HgZn₇Te₈ [Pm, no. 6] by r2SCAN meta-GGA => hole mass (harmonic mean over directions) 0.242 m_e
NbVWS₈ [Cm, no. 8] by PET-MAD-S 1.6 (machine-learned potential) => volume 28.5 Å³/atom
PbZnSe2 [P3m1] by HSE06@PBE => calculated smallest direct gap 1.829 eV
GeSi3C3Sn [Pm] by DFT-LDA => shortest distance from Ge to its first shell of neighbours 2.274 Å, longest distance from Ge to its first shell of neighbours 2.315 Å
tetragonal La₂CoO₄ [I4/mmm, no. 139], ferromagnetic configuration by DFT (PBE) => formation energy -2.64 eV/atom
Na₄LiF₅ [R3̄m, no. 166] by SevenNet-0 (machine-learned potential) => formation energy -2.73 eV/atom
ScSnSbS₄, 2D slab by WC (remark: doubtful) => ionization potential 5.35 eV
TiCoCuAl [P4mm, no. 99] by DFT (PBEsol) => volume 12.7 Å³/atom